First-principles data

According to r2SCAN, Cd2PdRhLi4 (P-4m2) has a volume of 16 Å³ per atom.

At the r2SCAN level, Al2CuIr2NiTi2 (P-4m2) shows a volume of 14 Å³ per atom.

At the r2SCAN level, Mg7In3 (C2/m) shows a volume of 22 Å³ per atom.

According to r2SCAN, Zn5Sc6 (Immm) has a volume of 20 Å³ per atom.